compound & symmetry & method & result \\
\hline
Zr5Si2As & I4/mcm, No. 140 & DFT (r2SCAN) & product of resistivity and electron mean free path along the least favourable axis 26.8 ×10⁻¹⁶ Ω m² \\
TaVMn2 & Pmma, No. 51 & DFT (r2SCAN) & product of resistivity and electron mean free path along the least favourable axis 17.9 ×10⁻¹⁶ Ω m²; transport spin polarization P_t -11 % \\
SrCa2Zn2Ga2 & R-3m, No. 166 & DFT (r2SCAN) & product of resistivity and electron mean free path along the least favourable axis 45.9 ×10⁻¹⁶ Ω m² \\
Ti4AsTe5 & C2/m, No. 12 & DFT (r2SCAN) & product of resistivity and electron mean free path along the least favourable axis 106 ×10⁻¹⁶ Ω m² \\
Eu2FeSbO6 & C2/m, No. 12 & r2SCAN+U & product of resistivity and electron mean free path along the least favourable axis 101 ×10⁻¹⁶ Ω m²; transport spin polarization P_t 100 % \\
CaNi2Ir3 & P6/mmm, No. 191 & DFT (r2SCAN) & product of resistivity and electron mean free path along the least favourable axis 11.1 ×10⁻¹⁶ Ω m² \\
ordered Zr0.5Ti0.5Pt3 & P63/mmc, No. 194 & DFT (r2SCAN) & product of resistivity and electron mean free path along the least favourable axis 141 ×10⁻¹⁶ Ω m² \\
HfPd4Al3 & R-3m, No. 166 & DFT (r2SCAN) & product of resistivity and electron mean free path along the least favourable axis 12.0 ×10⁻¹⁶ Ω m² \\
ZrTi2In4 & I4/mmm, No. 139 & DFT (r2SCAN) & product of resistivity and electron mean free path along the least favourable axis 20.6 ×10⁻¹⁶ Ω m²; transport spin polarization P_t -40 % \\
Sr4IrIn & C2/c & DFT (r2SCAN) & product of resistivity and electron mean free path along the least favourable axis 66.6 ×10⁻¹⁶ Ω m² \\
Mg4PdGa & C2/c, No. 15 & DFT (r2SCAN) & product of resistivity and electron mean free path along the least favourable axis 21.0 ×10⁻¹⁶ Ω m² \\
Au6Zn5Sn & P2/m & DFT (r2SCAN) & product of resistivity and electron mean free path along the least favourable axis 12.3 ×10⁻¹⁶ Ω m² \\
MgCm2IrO6 & P21/c, No. 14 & DFT (r2SCAN) & product of resistivity and electron mean free path along the least favourable axis 534 ×10⁻¹⁶ Ω m²; transport spin polarization P_t 100 % \\
YPdZn & C2/m & DFT (r2SCAN) & product of resistivity and electron mean free path along the least favourable axis 22.1 ×10⁻¹⁶ Ω m² \\
La2Rh4GeSb3 & P-4m2, No. 115 & DFT (r2SCAN) & product of resistivity and electron mean free path along the least favourable axis 49.2 ×10⁻¹⁶ Ω m²; transport spin polarization P_t 11 % \\
Hf2TaIr & P4/mmm, No. 123 & DFT (r2SCAN) & product of resistivity and electron mean free path along the least favourable axis 24.6 ×10⁻¹⁶ Ω m² \\
Gd3Mg3CuAl2 & P-62m, No. 189 & DFT (r2SCAN) & product of resistivity and electron mean free path along the least favourable axis 76.9 ×10⁻¹⁶ Ω m² \\
AuGaSb & P-1, No. 2 & DFT (r2SCAN) & product of resistivity and electron mean free path along the least favourable axis 29.5 ×10⁻¹⁶ Ω m² \\
PaCo5P2 & Immm, No. 71 & DFT (r2SCAN) & product of resistivity and electron mean free path along the least favourable axis 29.3 ×10⁻¹⁶ Ω m²; transport spin polarization P_t 20 % \\
Tl5TaSe6 & C2/m, No. 12 & r2SCAN+rVV10 & product of resistivity and electron mean free path along the least favourable axis 76.6 ×10⁻¹⁶ Ω m² \\
MgAg3Zn2 & P4/mmm & DFT (r2SCAN) & product of resistivity and electron mean free path along the least favourable axis 12.1 ×10⁻¹⁶ Ω m² \\
Ba2Sn2Sb3 & C2/m, No. 12 & r2SCAN+rVV10 & product of resistivity and electron mean free path along the least favourable axis 189 ×10⁻¹⁶ Ω m² \\
La2Ag5Zn5 & Pmmm, No. 47 & DFT (r2SCAN) & product of resistivity and electron mean free path along the least favourable axis 23.5 ×10⁻¹⁶ Ω m² \\
SrLaRh2N2 & P-4m2, No. 115 & DFT (r2SCAN) & product of resistivity and electron mean free path along the least favourable axis 273 ×10⁻¹⁶ Ω m² \\
ordered Mg1.75Zn0.25In3 & P-1, No. 2 & DFT (r2SCAN) & product of resistivity and electron mean free path along the least favourable axis 13.6 ×10⁻¹⁶ Ω m² \\
Mg8Cu2Zn & Immm, No. 71 & DFT (r2SCAN) & product of resistivity and electron mean free path along the least favourable axis 18.0 ×10⁻¹⁶ Ω m² \\
Hf6ZnBi2 & P-62m & DFT (r2SCAN) & product of resistivity and electron mean free path along the least favourable axis 68.4 ×10⁻¹⁶ Ω m² \\
NbVPd4 & C2/m, No. 12 & DFT (r2SCAN) & product of resistivity and electron mean free path along the least favourable axis 27.4 ×10⁻¹⁶ Ω m² \\
Sc4CoRh3 & P4/mmm, No. 123 & DFT (r2SCAN) & product of resistivity and electron mean free path along the least favourable axis 24.2 ×10⁻¹⁶ Ω m²; transport spin polarization P_t 22 % \\
CaYRhGe2 & C2/m, No. 12 & DFT (r2SCAN) & product of resistivity and electron mean free path along the least favourable axis 52.9 ×10⁻¹⁶ Ω m² \\
TaTcSi & P-62m & DFT (r2SCAN) & product of resistivity and electron mean free path along the least favourable axis 20.0 ×10⁻¹⁶ Ω m² \\
Au3Sn2Bi & P21/m, No. 11 & DFT (r2SCAN) & product of resistivity and electron mean free path along the least favourable axis 13.7 ×10⁻¹⁶ Ω m² \\